First-principles data

Crystal  Case  Method  Remark  Average ICOHP of the intact As–Ga back bonds before surface modification (lifted surface As bonded to 3 added H) [eV]  Mean ICOHP per surviving As–Ga back bond on the modified surface (lifted surface As bonded to 3 of the added H atoms) [eV]
initially bare GaAs(110), after adsorbing 13.3 H per nm²  1.35 nm² cell  r2SCAN+rVV10  a rebuilt layer, which a real surface needn't reach; from a provisional projection  -5.55  -3.85